Crystal; Space group; Theory; Mean atomic volume [Å³ per atom]
Sr6Zn3Ga2Sn2Se16; I2_13, no. 199; r2SCAN+rVV10; 27.1
Cs5Ba4Ta4O16; Cmmm, no. 65; r2SCAN+rVV10; 20.9